DFT results

[WO2(O2)(OH)]⁻ anion in water, roughly trigonal bipyramidal, singlet, ligand bound by 2 O; ligand, in any protonation state: peroxide by B3LYP-D4/C-PCM with no outer waters → length of the shortest bond between W and the ligand's O 1.942 Å, longest bond length from W to the ligand's O 1.998 Å, W–O bond length for the oxo ligand 1.750 Å, W–OOH distance 1.926 Å
[WO(HO2)(O2)2(H2O)]⁻ anion in water, distorted pentagonal bipyramidal, singlet, ligand bound by 5 O, protonated at O; ligand, in any protonation state: peroxide by B3LYP-D4/C-PCM with no outer waters (remark: a structure keeps a stray imaginary mode) → length of the shortest bond between W and the ligand's O 1.955 Å, longest bond length from W to the ligand's O 2.004 Å, W–O bond length for the oxo ligand 1.721 Å, bond length R(W–OH₂) 2.471 Å